Computed values

PBEsol gives the band of the symmetric C-H stretch of CH3 bonded to Si (3 modes per cell) at the reacting site before the step O-SiMe3* + SiH2Cl2 → O-SiH2Cl* + SiMe3Cl (earlier: SiMe3(NMe2) binds at O-H and loses NMe2 as HNMe2) on α-cristobalite SiO₂(101) surface with 4.9 single silanol groups per nm² (slab model with a cell area of 1.6 nm²) a mean length of the stretching bonds of 1.104 Å.